First-principles data

reaction Al(hfac)Cl2* → Al(hfac)Cl* + Cl* on Al/Cu-terminated θ-CuAl2(101), hfac: hexafluoroacetylacetonate | rev-vdW-DF2 (remark: this method puts whole depositions too far uphill; the surface itself rearranges) | reaction energy (each species adsorbed separately) -0.51 eV
H₂O(ads) → OH(ads) + H(ads) on Ru(0001) at a Cl precoverage of 6.9 nm⁻², 1.02 nm² cell | r2SCAN+rVV10//rev-vdW-DF2 (remark: not checked against measurements) | reaction energy (each species adsorbed separately) 0.62 eV
reaction SiH4* + Cl* → SiH3* + HCl* on Ru/Si-terminated CsCl-type RuSi(110) precovered with 7.2 Cl per nm², 0.97 nm² cell | rev-vdW-DF2 (remark: not checked against measurements; the surface itself rearranges; the layer rearranges into a higher form than its reference, and a lower one may exist; an adsorbed state may be short-lived) | reaction energy (each species adsorbed separately) 0.17 eV
H-transfer step from adsorbed C₂H₆ to the Ir(100) surface, C₂H₆* → C₂H₅* + H* | r2SCAN+rVV10//rev-vdW-DF2 (remark: not checked against measurements) | reaction energy (each species adsorbed separately) -0.59 eV
reaction ScCp2Cl* → ScCp2* + Cl* on Sc/Si-terminated ScSi(010) (axes c < a < b) | optB88-vdW//rev-vdW-DF2 (remark: this method puts whole depositions too far uphill) | reaction energy (each species adsorbed separately) -0.07 eV
(2×1)-reconstructed Si(100) surface with one NH₂/H pair on every dimer and all NH₂ on the same side of the row, etch step (*Si)2(*SiH)Si(NH2) + HBr(g) → (*Si)2SiBr(NH2) + *SiH2 (HBr breaking the Si-Si dimer bond), 1.18 nm² cell | rev-vdW-DF2//r2SCAN+rVV10 (remark: not checked against measurements) | reaction energy (from the separated reactants to the product) -1.03 eV
otherwise clean, 2×1-reconstructed (001) face of silicon with rebonded steps of type SB, reaction Br* + H* → HBr(g) (recombinative desorption) at the two atoms of the upper terrace's last dimer (Si-Br and Ge-H), 4.73 nm² cell | HSE06-D3(BJ)//r2SCAN+rVV10 (remark: not checked against measurements; a structure isn't fully relaxed; the steps were kept buckled, though a level form with spins is lower in some methods) | reaction energy (to the adsorbed products, before desorption) 2.37 eV
O-transfer step from adsorbed HCO to the Rh(100) surface, HCO* → CH* + O* | r2SCAN+rVV10//rev-vdW-DF2 (remark: not checked against measurements) | reaction energy (each species adsorbed separately) -0.30 eV
SnO₂ (amorphous), reaction Sn-O + H2 → Sn-H + H-O of one molecule with one Sn-O bond, at one 1.93 Å bond picked for a low transition state and for a low product, with the attacked Sn bonded to 5 O, and the leaving O to 2 Sn at an angle of 128° to the bond | PBE0-D3(BJ) on r2SCAN+rVV10 geometries (remark: the same calculation in r2SCAN+rVV10 missed its lab check on reaction energies; a learned potential made the glass; the search is unsure in glasses with a metal; reducing the cations instead may be far more favourable; the attacked bond doesn't fully break) | reaction energy (from the free gas and the empty glass, negative if favourable) -0.85 eV
hydroxylated α-Al₂O₃ (0001) with a bridging OH density of 15.3 nm⁻², reaction O-H* + Ga(NMe2)3 → O-Ga(NMe2)2* + HNMe2 (first ligand exchange), 1.37 nm² cell | RPBE//r2SCAN+rVV10 (remark: not checked against measurements; other bonds change too) | reaction energy (from the separated reactants to the separated products) 0.18 eV | reaction energy (from the separated reactants to the adsorbed products, before desorption) 0.66 eV | desorption energy of the gaseous product -0.48 eV
H-transfer step from adsorbed CH₂CH(CH₂)O to the Pt(111) surface, CH₂CH(CH₂)O* → CH₂CH(CH)O* + H* | r2SCAN+rVV10//rev-vdW-DF2 (remark: not checked against measurements) | reaction energy (each species adsorbed separately) 0.45 eV
reaction HfCp2(NH)Cl* → HfCp2NCl* + H* on Hf/N-terminated HfN(100) | rev-vdW-DF2 (remark: this method puts whole depositions too far uphill) | reaction energy (each species adsorbed separately) 0.26 eV
amorphous As2Se3, reaction As-Se + H2 → As-H + H-Se of one molecule with one As-Se bond, at one 2.46 Å bond picked as typical, with the attacked As bonded to 3 Se, and the leaving Se to 1 Se and 1 As at an angle of 108° to the bond | r2SCAN+rVV10 (remark: this method missed its lab check on reaction energies; a learned potential made the glass) | reaction energy (from the free gas and the empty glass, negative if favourable) 0.34 eV
bond scission in HCN* yielding CH* + N* on Si-terminated NbSi₂(101̄2) after adsorption of an additional 3.9 Si atoms nm⁻², 1.53 nm² cell | optB88-vdW//rev-vdW-DF2 (remark: not checked against measurements; the surface itself rearranges; an adsorbed state may be short-lived; the search may have missed a lower arrangement of the layer) | reaction energy (each species adsorbed separately) -1.02 eV
hydrogenated amorphous silicon carbide (SiC:H) with 42% H (modelled as Si40C44H60), reaction Si-H + HBr → Si-Br + H2 of one molecule with one Si-H bond, at one 1.49 Å bond picked for a low product, with the attacked Si bonded to 1 H and 3 C, and the leaving H to 1 Si | r2SCAN on r2SCAN+rVV10 geometries (remark: the same calculation in r2SCAN+rVV10 missed its lab check on reaction energies; the glass is a bond-switching model) | reaction energy (from the free gas and the empty glass, with the by-product removed to the gas, negative if favourable) -0.81 eV
α-cristobalite SiO₂(101) surface with 4.9 single silanol groups/nm², reaction O-GaMe2* + MeNH2 → O-GaMe(NHMe)* + CH4 (co-reactant's ligand exchange; following O-H* + GaMe3 → O-GaMe2* + CH4; the grafted Ga is bonded to one O and one OH of the surface), 1.63 nm² cell | RPBE//r2SCAN+rVV10 (remark: not checked against measurements) | reaction energy (from the separated reactants to the separated products) -0.41 eV | reaction energy (from the separated reactants to the separated products, at the best site found) -0.58 eV | reaction energy (from the separated reactants to the adsorbed products, before desorption) -0.43 eV | desorption energy of the gaseous product 0.02 eV
GaN(0001), with three Cl for every four top Ga atoms, ligand transfer Cl* + Al(CH3)3 → CH3* + AlCl(CH3)2, which hands CH3 to a top Ga atom (originally bonded to 3 N and 2 Cl), 1.05 nm² cell | RPBE//r2SCAN+rVV10 (remark: not checked against measurements; other bonds change too; the polar slab has an unscreened field) | reaction energy (from the separated reactants to the separated products) -0.59 eV | desorption energy of the gaseous product -1.08 eV
*Al(CH₃CH(CH₂)CH₃)3Cl → *Al(CH₃CH(CH₂)CH₃)2Cl + *CH₃CH(CH₂)CH₃ on RuAl(110) (Al/Ru termination) | RPBE//rev-vdW-DF2 (remark: this method puts whole depositions too far uphill) | reaction energy (each species adsorbed separately) -1.07 eV
reaction MoO(acac)2(OH)* → MoO(acac)2* + OH* on Mo(111), acac: acetylacetonate | optB88-vdW//rev-vdW-DF2 (remark: this method puts whole depositions too far uphill; close to its periodic image, so may depend on the cell's size) | reaction energy (each species adsorbed separately) 0.05 eV
unpassivated β-Si₃N₄(0001), reaction SiCl3* → SiCl2* + Cl* (further dissociation; following Si2Cl6 → SiCl3* + SiCl3*; the grafted Si is bonded to one N of the surface; SiCl3 = trichlorosilyl), 1.50 nm² cell | HSE06-D3(BJ)//r2SCAN+rVV10 (remark: not checked against measurements; other bonds change too; the starting surface has a lower form) | reaction energy -3.04 eV
reaction ZrCpCl3* → Zr(cyclo[CCHCHCHCH])Cl3* + H* on Al-terminated D023-ZrAl3(110) | optB88-vdW//rev-vdW-DF2 (remark: this method puts whole depositions too far uphill) | reaction energy (each species adsorbed separately) -0.23 eV
CH₃CH(a) → CH₃C(a) + H(a) on Ti₅Si₃(0001)-Si/Ti | RPBE//rev-vdW-DF2 (remark: not checked against measurements; the program warned about an electronic state) | reaction energy (each species adsorbed separately) -1.00 eV
F-covered bixbyite Y₂O₃(111) with 9.3 F atoms per nm², etch step HBr(g) → Br (on 1 Y) + H (on 1 O) (HBr splitting its H-Br bond, starting over Y and O), 1.94 nm² cell | RPBE//r2SCAN+rVV10 (remark: not checked against measurements; the surface has many forms, and lower ones may exist) | reaction energy (from the separated reactants to the product) -1.00 eV
organosilicate glass (SiCOH) with CH3/Si = 1/3 (Si₃₀C₁₀O₅₅H₃₀ model), reaction Si-O + CH3OH → Si-OCH3 + H-O of one molecule with one Si-O bond, at one 1.64 Å bond picked as typical, with the attacked Si bonded to 3 O and 1 C, and the leaving O to 2 Si at an angle of 132° to the bond | rev-vdW-DF2 on r2SCAN+rVV10 geometries (remark: the same calculation in r2SCAN+rVV10 missed its lab check on reaction energies; the glass is a bond-switching model) | reaction energy (from the free gas and the empty glass, negative if favourable) 0.20 eV
otherwise uncovered germanium (001) surface with 2×1 periodicity, reaction Si2H5* → SiH2* + SiH3* (decomposition of an adsorbed fragment; the group's SiH3 moves to a surface Ge atom that is bonded to its site, and its Si atom bonds to a surface Ge atom that is bonded to its site) at neighbouring atoms of two dimers in one row (Ge-Si2H5 and Ge-H), 2.56 nm² cell | r2SCAN+rVV10 (remark: not checked against measurements; a state with two lone dangling bonds may have a lower, spin-polarized form) | reaction energy 0.01 eV
bond scission in SiH₄* yielding SiH₃* + H* on Si-terminated TaSi₂(101̄2) after adsorption of an additional 11.8 Si atoms nm⁻², 1.53 nm² cell | rev-vdW-DF2 (remark: not checked against measurements) | reaction energy (each species adsorbed separately) -1.09 eV
the reaction Co(tmeda)Cl2* → Co(tmeda)Cl* + Cl* on Co/Si-terminated CoSi2(110), tmeda: tetramethylethylenediamine | r2SCAN+rVV10//rev-vdW-DF2 (remark: this method puts whole depositions too far uphill) | reaction energy (each species adsorbed separately) -0.71 eV
adsorbate-free Al(111), reaction O2 → O* + O* (dissociative adsorption), 1.10 nm² cell | r2SCAN+rVV10 (remark: not checked against measurements) | reaction energy (from the separated reactants to the product) -8.74 eV | reaction energy (from the separated reactants to the product, at the best site found) -9.47 eV
otherwise clean GaSb(110) surface, reaction SiH3* → SiH2* + H* (decomposition of an adsorbed fragment; the group's H moves to a surface Ga atom that is two bonds from its site, and its Si atom bonds to a surface Sb atom that is bonded to its site) at two bonded surface atoms (Ga-SiH3 and Sb-H), 1.58 nm² cell | r2SCAN+rVV10 (remark: not checked against measurements) | reaction energy 0.71 eV | reaction energy (to the product, at the best site found) 0.64 eV
H atom transfer from adsorbed SiHBr to the Si-terminated Mo₅Si₃(110) surface, leaving SiBr* | rev-vdW-DF2 (remark: not checked against measurements) | reaction energy (each species adsorbed separately) -0.24 eV
OSG network (SiCOH) of composition Si₂₂C₂₂O₃₃H₆₆ with as many CH3 groups as silicon atoms, reaction Si-CH3 + HBr → Si-Br + CH4 of one molecule with one Si-CH3 bond, at one 1.84 Å bond picked as typical, with the attacked Si bonded to 3 O and 1 C, and the leaving C to 3 H and 1 Si at angles of 109°, 112° and 112° to the bond | rev-vdW-DF2 on r2SCAN+rVV10 geometries (remark: the same calculation in r2SCAN+rVV10 missed its lab check on reaction energies; the glass is a bond-switching model) | reaction energy (from the free gas and the empty glass, with the by-product removed to the gas, negative if favourable) -0.94 eV
bond scission in CH₂CHCH₂* yielding CH₂CCH₂* + H* on Si-terminated NiSi₂(111) after adsorption of an additional 2.6 Si atoms nm⁻², 1.15 nm² cell | optB88-vdW//rev-vdW-DF2 (remark: not checked against measurements; the surface itself rearranges) | reaction energy (each species adsorbed separately) 0.01 eV